## Ti2MoC2N [P63/mmc]
anisotropic Eliashberg theory in PBEsol results
superconducting critical temperature Tc (anisotropic Migdal–Eliashberg): 15.2 K

## Th2NiC2 [I4/mmm]
anisotropic Eliashberg theory in PBEsol results
superconducting critical temperature Tc (anisotropic Migdal–Eliashberg): 0.0 K

## La6YCd [Fm-3m]
anisotropic Eliashberg theory in PBEsol results
superconducting critical temperature Tc (anisotropic Migdal–Eliashberg): 5.4 K

## Sc3O2S2 [R-3m]
anisotropic Eliashberg theory in PBEsol results
superconducting critical temperature Tc (anisotropic Migdal–Eliashberg): 28.7 K